First-principles data

Task: estimate the PBEsol result for the (11-20) surface of GaZnPS (R3m) (film thickness 3.8 Å).
Answer: average nearest-neighbor distance 2.263 angstrom, slab thickness d between the centres of the outermost atoms 2.440 angstrom and minimum interatomic distance 2.260 angstrom

Task: estimate the PBEsol result for In₅Sb₄Bi (Cm).
Answer: a 8.031 angstrom, lattice parameter b 4.643 angstrom and unit cell dimension c 19.16 angstrom

Task: estimate the SCAN result for a 2D sheet of TiZrHf₂N₄Br₄ (Fmm2) (1-layer).
Answer: electron effective mass 0.37 m₀

Task: estimate the PBE0@PBE result for a (001)-oriented slab of ZrGeO₄ (roughly 10 Å in thickness, outermost O sites occupied by Se).
Answer: EA 3.6 eV

Task: estimate the PBEsol result for the (100) surface of Au₃K₂ (Immm) (film thickness 9.7 Å).
Answer: electron work function 3.0 eV

Task: estimate the PBE result for the (010) surface of Ta₃CN₂ (Amm2) (film thickness 4.6 Å).
Answer: electron work function 4.3 eV

Task: estimate the PW91 result for the (11-20) surface of InAgTe₂ (R3m) (film thickness 4.6 Å).
Answer: ionization energy 5.5 eV

Q: What does PBEsol+D3(BJ) give for the (11-20) surface of ZnSiN2 (P3m1) (7.6 Å film)?
A: The EA is 4.2 eV.

Q: What does MS2 give for a neutral indium-site vacancy (VIn) (next to 3 As and 1 P) in GaIn₂P₂As (P3m1) (24-atom simulation cell)?
A: The calculated largest Eg near the Fermi energy is 0.354 eV and the calculated highest occupied to lowest unoccupied eigenvalue gap is 0.000 eV.

Q: What does SevenNet-0 (machine-learned potential) give for a 2D sheet of 1T'-MoTe₂ (1-layer) (remark: doubtful: it includes the strain energy of another functional's geometry)?
A: The E_form is -0.4 eV/atom.

Q: What does SevenNet-l3i5 (machine-learned potential) give for BiSbAsPO₈ (Pm)?
A: The E_form is -1.6 eV/atom.

Task: estimate the r2SCAN result for gold substituting for palladium (AuPd) in Ga₂PdLi (Fm-3m) (1 of 8 replaced) (remark: doubtful: the k-mesh, or the interpolation on it, may be too coarse).
Answer: near-Fermi-level density of states (DOS, window half-width ≈ 0.4 eV) 0.218 states/eV per atom